α-cristobalite SiO2(101) with 4.9 single silanols per nm², reaction O-B(OiPr)2* + H2O → O-B(OH)(OiPr)* + iPrOH (co-reactant's ligand exchange; following O-H* + B(OiPr)3 → O-B(OiPr)2* + iPrOH; the grafted B is bonded to one O of the surface), 1.63 nm² cell; r2SCAN+rVV10; newly formed B–O bond distance in the final state: 1.38 angstrom; newly formed H–O bond distance in the final state: 0.97 angstrom